At the r2SCAN+rVV10 level, amorphous Ge50Si14Se21Te15 (remark: a learned potential made the glass) shows a ρ of 4.772 g/cc, a Young's modulus (Y) of 44.8 GPa, a mean number of nearest neighbours of 3.29, an avg. bond length of 2.488 Å and a ΔEf of 0.00949 eV atom⁻¹.

At the r2SCAN+rVV10 level, amorphous Al24Y16O60 (remark: a learned potential made the glass) shows a ρ of 4.041 g/cc, a Young's modulus (Y) of 121 GPa, an average coordination number of the cations of 5.25, an avg. bond length of 2.054 Å and a ΔEf of -3.49 eV atom⁻¹.

According to a learned potential, amorphous Al55Mg31Si14 oxide has a ρ of 2.787 g/cc, a total atomic number density of 82.81 atoms/nm³ and an average coordination number of the cations of 4.40.

At the r2SCAN+rVV10 level, amorphous Ti15.4Nb12.3Ta3.1O69.2 (remark: a learned potential made the glass) shows a ρ of 4.642 g/cc, a Young's modulus (Y) of 104 GPa, an average coordination number of the cations of 5.63, an avg. bond length of 1.949 Å and a ΔEf of -3.07 eV atom⁻¹.

At the r2SCAN+rVV10 level, amorphous Ti7.4Ta7.1Te17.7O67.8 (remark: a learned potential made the glass) shows a ρ of 5.648 g/cc, a Young's modulus (Y) of 62.3 GPa, an average coordination number of the cations of 4.74, an avg. bond length of 1.947 Å and a ΔEf of -2.06 eV atom⁻¹.

According to r2SCAN+rVV10, As$_{17}$S$_{5}$Se$_{59}$Te$_{19}$ glass (remark: a learned potential made the glass) has a ρ of 4.608 g/cc, a Young's modulus (Y) of 15.2 GPa, a mean number of nearest neighbours of 2.25, an avg. bond length of 2.471 Å and a ΔEf of 0.0439 eV atom⁻¹.

At the r2SCAN+rVV10 level, amorphous InSbTe (atomic ratio In:Sb:Te = 13:56:31) (remark: a learned potential made the glass) shows a ρ of 6.116 g/cc, a Young's modulus (Y) of 30.1 GPa, a mean number of nearest neighbours of 3.06, an avg. bond length of 2.908 Å and a ΔEf of -0.00641 eV atom⁻¹.

At the r2SCAN+rVV10 level, amorphous Si17.4Ba8.7P8.7O65.2 (remark: a learned potential made the glass) shows a ρ of 3.302 g/cc, a Young's modulus (Y) of 46.3 GPa, an average coordination number of the cations of 4.96, an avg. bond length of 2.069 Å and a ΔEf of -2.93 eV atom⁻¹.

At the r2SCAN+rVV10 level, amorphous Hf64Mg30La6 oxide (remark: a learned potential made the glass) shows a ρ of 7.781 g/cc, a Young's modulus (Y) of 134 GPa, an average coordination number of the cations of 5.86, an avg. bond length of 2.112 Å and a ΔEf of -3.54 eV atom⁻¹.

According to r2SCAN meta-GGA, amorphous CoTaFe (atomic ratio Co:Ta:Fe = 75:16:9) (remark: a learned potential made the glass) has a ρ of 10.76 g/cc, a mean number of nearest neighbours of 12.5, an avg. bond length of 2.592 Å and a ΔEf of 0.0567 eV atom⁻¹.

At the r2SCAN+rVV10 level, amorphous Al16.6Hf7.6Ti6.5Zr5.4O63.9 (remark: a learned potential made the glass) shows a ρ of 5.146 g/cc, a Young's modulus (Y) of 145 GPa, an average coordination number of the cations of 5.43, an avg. bond length of 1.960 Å and a ΔEf of -3.42 eV atom⁻¹.

According to r2SCAN meta-GGA, amorphous CoY (atomic ratio Co:Y = 84:16) (remark: a learned potential made the glass) has a ρ of 7.658 g/cc, an avg. bond length of 2.677 Å and a ΔEf of 0.0305 eV atom⁻¹.

According to r2SCAN+rVV10, amorphous Al16.2Hf13.3Si6.5O64 (remark: a learned potential made the glass) has a ρ of 5.598 g/cc, a Young's modulus (Y) of 124 GPa, an average coordination number of the cations of 5.14, an avg. bond length of 1.922 Å and a ΔEf of -3.34 eV atom⁻¹.

According to r2SCAN+rVV10, amorphous Hf26.2Al4.1Ti3.7O66 (remark: a learned potential made the glass) has a ρ of 8.297 g/cc, a Young's modulus (Y) of 143 GPa, an average coordination number of the cations of 6.09, an avg. bond length of 2.062 Å and a ΔEf of -3.63 eV atom⁻¹.

According to r2SCAN+rVV10, amorphous AsTeSe (atomic ratio As:Te:Se = 25:57:18) (remark: a learned potential made the glass) has a ρ of 5.302 g/cc, a Young's modulus (Y) of 17.2 GPa, a mean number of nearest neighbours of 2.32, an avg. bond length of 2.645 Å and a ΔEf of 0.0903 eV atom⁻¹.

At the r2SCAN+rVV10 level, amorphous Al–Y–Zr–O–N (24.9 at.% Al, 14.4 at.% Y, 4.4 at.% Zr, 33.8 at.% O and 22.5 at.% N) (remark: a learned potential made the glass) shows a ρ of 4.133 g/cc, a Young's modulus (Y) of 138 GPa, an average coordination number of the cations of 4.86, an avg. bond length of 2.078 Å and a ΔEf of -2.64 eV atom⁻¹.

At the a learned potential level, amorphous AsSeS (atomic ratio As:Se:S = 22:65.5:12.5) shows a ρ of 3.934 g/cc, a total atomic number density of 32.80 atoms/nm³ and a mean number of nearest neighbours per atom of 2.22.

At the r2SCAN meta-GGA level, amorphous FeYB (atomic ratio Fe:Y:B = 68:20:12) (remark: a learned potential made the glass) shows a ρ of 6.324 g/cc, a mean number of nearest neighbours of 11.7, an avg. bond length of 2.708 Å and a ΔEf of 0.0779 eV atom⁻¹.

According to r2SCAN+rVV10, amorphous Zr12Nb10.4Hf9.2O68.4 (remark: a learned potential made the glass) has a ρ of 6.236 g/cc, a Young's modulus (Y) of 119 GPa, an average coordination number of the cations of 6.29, an avg. bond length of 2.077 Å and a ΔEf of -3.39 eV atom⁻¹.

According to r2SCAN meta-GGA, B$_{6}$Co$_{75}$P$_{19}$ glass (remark: a learned potential made the glass) has a ρ of 7.955 g/cc, a mean number of nearest neighbours of 11.6, an avg. bond length of 2.442 Å and a ΔEf of -0.110 eV atom⁻¹.

At the r2SCAN+rVV10 level, amorphous Ti15.1Al12.7Ta6.5O65.6 (remark: a learned potential made the glass) shows a ρ of 4.713 g/cc, a Young's modulus (Y) of 133 GPa, an average coordination number of the cations of 5.26, an avg. bond length of 1.906 Å and a ΔEf of -3.20 eV atom⁻¹.

According to r2SCAN+rVV10, amorphous GeAsSe (atomic ratio Ge:As:Se = 11:8:81) (remark: a learned potential made the glass) has a ρ of 4.264 g/cc, a Young's modulus (Y) of 13.3 GPa, a mean number of nearest neighbours of 2.30, an avg. bond length of 2.383 Å and a ΔEf of -0.0330 eV atom⁻¹.

At the r2SCAN+rVV10 level, amorphous SiTeS (atomic ratio Si:Te:S = 10:58:32) (remark: a learned potential made the glass) shows a ρ of 4.443 g/cc, a Young's modulus (Y) of 16.6 GPa, a mean number of nearest neighbours of 2.33, an avg. bond length of 2.521 Å and a ΔEf of -0.101 eV atom⁻¹.

According to r2SCAN+rVV10, amorphous Ta18.5Y8Hf3.2Al2.2O68.1 (remark: a learned potential made the glass) has a ρ of 7.256 g/cc, a Young's modulus (Y) of 108 GPa, an average coordination number of the cations of 6.04, an avg. bond length of 2.083 Å and a ΔEf of -3.31 eV atom⁻¹.

According to r2SCAN+rVV10, amorphous Hf–La–O–N (34.8 at.% Hf, 2.6 at.% La, 40.7 at.% O and 21.9 at.% N) (remark: a learned potential made the glass) has a ρ of 9.660 g/cc, a Young's modulus (Y) of 157 GPa, an average coordination number of the cations of 6.13, an avg. bond length of 2.165 Å and a ΔEf of -2.99 eV atom⁻¹.

At the r2SCAN+rVV10 level, amorphous Si–Al–O–N (22.3 at.% Si, 16.2 at.% Al, 46.7 at.% O and 14.8 at.% N) (remark: a learned potential made the glass) shows a ρ of 2.816 g/cc, a Young's modulus (Y) of 140 GPa, an average coordination number of the cations of 4.15, an avg. bond length of 1.733 Å and a ΔEf of -2.52 eV atom⁻¹.

At the r2SCAN+rVV10 level, amorphous Si27.9La6.5O65.6 (remark: a learned potential made the glass) shows a ρ of 3.137 g/cc, a Young's modulus (Y) of 65.9 GPa, an average coordination number of the cations of 4.51, an avg. bond length of 1.874 Å and a ΔEf of -3.11 eV atom⁻¹.

According to r2SCAN+rVV10, amorphous AsSbSe (atomic ratio As:Sb:Se = 50:14:36) (remark: a learned potential made the glass) has a ρ of 4.827 g/cc, a Young's modulus (Y) of 18.6 GPa, a mean number of nearest neighbours of 2.66, an avg. bond length of 2.522 Å and a ΔEf of -0.00306 eV atom⁻¹.

According to r2SCAN+rVV10, amorphous Sn26.5Zn4.5Ge3.8O65.2 (remark: a learned potential made the glass) has a ρ of 6.309 g/cc, a Young's modulus (Y) of 124 GPa, an average coordination number of the cations of 5.61, an avg. bond length of 2.040 Å and a ΔEf of -1.72 eV atom⁻¹.

According to r2SCAN+rVV10, amorphous Hf31.7Pb2.4O65.9 (remark: a learned potential made the glass) has a ρ of 9.443 g/cc, a Young's modulus (Y) of 149 GPa, an average coordination number of the cations of 6.41, an avg. bond length of 2.138 Å and a ΔEf of -3.61 eV atom⁻¹.

At the r2SCAN+rVV10 level, amorphous GaSe (atomic ratio Ga:Se = 11:89) (remark: a learned potential made the glass) shows a ρ of 4.324 g/cc, a Young's modulus (Y) of 14.6 GPa, a mean number of nearest neighbours of 2.31, an avg. bond length of 2.384 Å and a ΔEf of -0.0847 eV atom⁻¹.

At the r2SCAN+rVV10 level, amorphous GeTeSe (atomic ratio Ge:Te:Se = 8:55:37) (remark: a learned potential made the glass) shows a ρ of 5.142 g/cc, a Young's modulus (Y) of 17.6 GPa, a mean number of nearest neighbours of 2.28, an avg. bond length of 2.619 Å and a ΔEf of 0.0416 eV atom⁻¹.